Calculated properties

* Cd1 Hg2 Se3 [Imm2, orthorhombic]: r²SCAN+rVV10 incompressibility 53 GPa